First-principles data

| compound | symmetry | case | functional | result |
|---|---|---|---|---|
| TaS2 | - | sheet, +2.4% uniaxial strain in its plane, at right angles to a shortest lattice vector | r2SCAN meta-GGA | calculated VBM–CBM gap 0.0 eV |
| Zr2FeIr2CoAl2 | P-4m2, #115 | ε_[001] = +1%, uniaxial | PET-OMat-S (machine-learned potential) | E(ε) − E(0) 0.786 meV atom⁻¹; tension-positive uniaxial stress 1.652 GPa |
| LiZrRhGe | F-43m, #216 | - | vdW-DF-C09 | elastic stiffness c44 102.5 GPa; polycrystalline Poisson's ratio ν (Hill average) 0.292; longitudinal wave speed c_L in a polycrystal 5.619 km/s; transverse elastic wave velocity in the polycrystal 3.048 km/s; θ_D from elastic constants 410.7 K |
| stannite Cu2HgSnTe4 | - | +3% biaxial strain parallel to (100) | DFT (PBEsol) | E(ε) − E(0) 8.561 meV atom⁻¹; direction-averaged in-plane stress σ_ip (positive for tension) 1.529 GPa |